Calculated properties

crystal  case  theory  remark  result
bare Rh(111)  Pt atom (in C8H13Pt; bonded to 7 C) of the adsorbed product of the step Pt(MeCp)Me3 → Pt(MeCp)Me2* + Me*, coverage 1.01 per nm²  r²SCAN ΔSCF on r²SCAN+rVV10 geometries  not checked against measurements; the product may have lower forms; a charge-transfer final state, so the main line may lie higher; about the mean of a spin-split line; less sure for a transition metal in a compound  core-level Pt 4f7/2 binding-energy shift (relative to Pt bonded to 8 C in gaseous Pt(MeCp)Me3, after adding the adsorbate-free surface's work function) -2.21 eV; final-state (screening) part of the Pt 4f7/2 shift (relative to Pt bonded to 8 C in gaseous Pt(MeCp)Me3, after adding the adsorbate-free surface's work function) -3.22 eV
bare (110) face of RuAl  Pt atom (bonded to 4 C, and to 2 Ru and Al of the surface) of intact adsorbed Pt(MeCp)Me3, θ = 1.00 nm⁻²  RPBE ΔSCF on r²SCAN+rVV10 geometries  not checked against measurements; partly dissociated, with a bond stretched by over 18%; at best metastable, as a reacted form is lower; less sure for a transition metal in a compound  core-level Pt 4f7/2 binding-energy shift (relative to Pt bonded to 8 C in gaseous Pt(MeCp)Me3, after adding the adsorbate-free surface's work function) -1.89 eV
bare (10-10) face of AlN  Pt atom (bonded to 3 C, and to 2 N of the surface) of adsorbed Pt(MeCp)Me3 (with a ligand detached from its metal), θ = 1.08 nm⁻²  PBEsol ΔSCF on r²SCAN+rVV10 geometries  not checked against measurements; partly dissociated, with a bond stretched by over 18%; less sure for a transition metal in a compound  core-level Pt 4f7/2 binding-energy shift (relative to Pt bonded to 8 C in gaseous Pt(MeCp)Me3) -0.21 eV